First-principles data

1. Zr2Se [Pnnm], (310) surface: r²SCAN+rVV10 E_surf 1.60 J m-2
2. V2Mn3As3 [P63/mcm], (10-12) surface: r²SCAN+rVV10 E_surf 0.97 J m-2
3. Ba₇Nb₂O₁₂ [R32], (112̄0) facet: r2SCAN E_surf 0.73 J m-2
4. MnAl [Pmma], (111) surface: r2SCAN E_surf 1.59 J m-2